C₁₂H₁₄CuN₄O₄ (P2₁) | HSE06 | theoretical band gap 3.92 eV
Sr2HfMoO6 (P21/c) | HSE06 | theoretical band gap 1.48 eV
BiYO₄ (I4₁/a) | GW (G0W0@r²SCAN) | theoretical band gap 2.58 eV
Al₁₆Pd₇Mg₆ (Fm3̄m) | r2SCAN | theoretical band gap 0.00 eV
Mo₃Bi₂O₁₂ (C2/c) | HSE06 | theoretical band gap 3.74 eV; vs measured: Mo3Bi2O12 (P21/c): band gap = 2.88 eV
AuAg₃ (I4/mmm) | r2SCAN | theoretical band gap 0.00 eV
CoSn2F11 (Ibam) | HSE06 | theoretical band gap 3.22 eV
FrNO₂ (P3₁21) | HSE06 | theoretical band gap 4.25 eV
LuCl₃ (R3̄) | HSE06 | theoretical band gap 6.30 eV
NbKSe₂ (P6₃/mmc) | HSE06 | theoretical band gap 1.19 eV
ZnCu₂F₈ (P4/mcc) | HSE06 | theoretical band gap 3.50 eV
CuLi₂P₂O₇ (C2/c) | HSE06 | theoretical band gap 4.40 eV